{"compound": "monoclinic Ba2BiPd2", "space_group": "No. 15", "method": "r2SCAN+rVV10", "resistivity–mean free path product along the worst axis [×10⁻¹⁶ Ω m²]": 65.7}